Relaxed structures from a DFT study of the reaction MoBr4* → MoBr3* + Br* on Si-terminated tetragonal MoSi2(112) precovered with 5.6 I per nm²

They can include metastable forms and reference structures, such as a clean host or a free molecule. Learned potentials proposed many of the starting structures, and made any amorphous part.

A slab (I7Mo24Si60), relaxed in rev-vdW-DF2 with the first 48 atoms held:
91
Lattice="12.8556 0 0 -3.222 9.6417 0 0 0 27.5" pbc="T T F"
Si 3.178 3.18 6
Si 9.606 3.18 6
Si -0.039 6.394 6
Si 6.389 6.394 6
Si 3.172 9.608 6
Si 9.6 9.608 6
Si 5.609 2.397 6.673
Si 12.036 2.397 6.673
Si 2.392 5.611 6.673
Si 8.82 5.611 6.673
Si -0.825 8.825 6.673
Si 5.603 8.825 6.673
Mo 1.581 1.583 7.321
Mo 8.009 1.583 7.321
Mo 4.793 4.797 7.321
Mo 11.22 4.797 7.321
Mo 1.576 8.011 7.321
Mo 8.004 8.011 7.321
Si 3.982 0.769 7.968
Si 10.41 0.769 7.968
Si 0.765 3.983 7.968
Si 7.193 3.983 7.968
Si 3.977 7.197 7.968
Si 10.404 7.197 7.968
Si 3.196 3.199 8.641
Si 9.624 3.199 8.641
Si -0.02 6.413 8.641
Si 6.407 6.413 8.641
Si 3.191 9.627 8.641
Si 9.619 9.627 8.641
Mo 5.597 2.385 9.289
Mo 12.024 2.385 9.289
Mo 2.38 5.599 9.289
Mo 8.808 5.599 9.289
Mo -0.836 8.813 9.289
Mo 5.591 8.813 9.289
Si 1.57 1.571 9.937
Si 7.997 1.571 9.937
Si 4.781 4.785 9.937
Si 11.209 4.785 9.937
Si 1.564 7.999 9.937
Si 7.992 7.999 9.937
Si 4 0.787 10.609
Si 10.428 0.787 10.609
Si 0.784 4.001 10.609
Si 7.212 4.001 10.609
Si 3.995 7.215 10.609
Si 10.423 7.215 10.609
Mo 6.395 6.405 11.234
Mo 3.179 9.618 11.244
Mo 3.208 3.184 11.293
Mo 9.624 3.168 11.258
Mo -0.028 6.427 11.258
Mo 9.609 9.622 11.274
Si 5.56 2.412 11.881
Si 12.043 2.393 11.858
Si 2.398 5.623 11.868
Si 8.787 5.619 11.851
Si -0.81 8.83 11.866
Si 5.522 8.839 11.87
Si 8.15 1.539 12.587
Si 1.604 8.049 12.633
Si 8.085 7.981 12.621
Si 4.856 4.84 12.672
Si 11.214 4.783 12.741
Si 1.61 1.581 12.767
Mo 0.762 4.022 13.089
Mo 7.269 3.997 13.145
Mo 4.016 0.727 13.245
Mo 10.5 0.814 13.244
Mo -2.412 7.219 13.162
Mo 3.976 7.218 13.169
Si 9.676 3.163 13.839
Si 3.055 3.505 13.815
Si -0.033 6.372 13.823
Si -3.177 9.599 13.851
Si 6.289 1.886 14.117
Si 6.146 8.169 14.078
Si 8.987 5.538 14.3
Si 2.977 9.189 14.428
Si -0.563 2.384 14.451
Si 2.262 5.822 14.527
Si 6.192 5.874 14.478
Si -0.761 8.734 14.496
I 3.828 2.118 15.804
I 9.828 0.113 16.001
I -0.604 2.617 16.952
I 2.124 5.498 17.006
I 6.167 5.59 16.987
I -1.156 8.533 16.972
I 2.908 9.268 17.008
